DFT results

PBEsol+DMFT run on LaRhAs (I41md) finished: maximum dynamically screened moment of a d shell in the paramagnetic state = 0.073 μB, instantaneous d-shell moment (maximum over sites) = 1.175 μB, quasiparticle mass enhancement factor m*/mb = 1.070
SOGGA run on MoAlSi (Fdd2), lattice parameters set to TaAlSi values finished: D(E) averaged from about 0.2 eV below to about 0.2 eV above EF = 0.704 states/eV per atom
r²SCAN run on χ-WCo₃, biaxially strained by +1.5% in the (101̄0) plane (remark: without LO-TO splitting) finished: highest Γ-point phonon frequency = 303 cm⁻¹
DFT-LDA run on ZnSe (P6₂22) finished: highest phonon frequency at q = 0 for the cell used in the calculation = 267.7 cm⁻¹
PET-OMat-S (machine-learned potential) run on NaInO2 (I-42d) (remark: doubtful: it relaxed to a cell whose proportions differ from the given one's by over 8%) finished: volume per atom = 16.5 Å³ per atom
r2SCAN+rVV10 run on Na₂MnSnS₄ (I4̄), biaxially strained by +3% in the (001) plane (remark: doubtful: it relaxed to a cell whose proportions differ from the given one's by over 8%) finished: largest on-site spin moment = 4.331 μB, strain-induced change in total energy = 3.755 meV/atom, avg. in-plane stress (+ = tension) = 0.934 GPa
r²SCAN run on BaPbMo₂O₈ (I4̄) finished: ρ_calc = 5.801 g/cm3, ⟨dNN⟩ = 1.925 Å, lattice parameter along the a axis = 5.542 Å, cell parameter along the c axis = 12.39 Å, average distance from Pb to its 8 nearest neighbors = 2.668 Å, average distance from Ba to its 8 nearest neighbors = 2.729 Å
MACE-MPA-0 (machine-learned potential) run on V₅Pd (Cmmm) finished: lowest q = 0 optical phonon frequency ν_opt (minus sign if imaginary) = 110.6 cm⁻¹
r²SCAN run on Au₃Zn (P6̄m2) finished: ρ_calc = 16.24 g/cm3, ⟨dNN⟩ = 2.738 Å, lattice parameter along the a axis = 2.943 Å, cell parameter along the c axis = 8.947 Å, average nearest-neighbor distance at the 12-coordinate Au site = 2.900 Å
SCAN+rVV10 run on MgCuZn (I4mm) finished: volume per atom = 14.4 Å³ per atom
r2SCAN+D3(BJ) run on CaSrMgMoO₆ (F4̄3m) finished: calculated band gap = 2.42 eV
GGA-PBEsol run on Ca₂Bi₂O₇ (C2/m), lattice parameters set to Ca₂V₂O₇ values (remark: doubtful) finished: orientationally averaged electronic relative permittivity εr,∞ = 5.550, mean long-wavelength refractive index = 2.356
GGA-PBEsol run on MgCd3S2Te2 (P3m1) finished: volume per atom = 28.8 Å³ per atom
GGA-PBEsol run on NaLaHf₂O₆ (R3) (remark: doubtful) finished: conduction-band effective mass = 2.11 m0
PBEsol+D3 run on ordered Al₀.₅Ga₀.₅AsO₄ (I4̄m2) finished: hole effective mass (harmonic mean over directions) = 1.799 m0, highest phonon frequency at q = 0 for the cell used in the calculation = 876.4 cm⁻¹
r2SCAN+SOC run on SrMgAg2Ga2 (P-3m1) finished: D(E) averaged from about 0.2 eV below to about 0.2 eV above EF = 0.376 states/eV per atom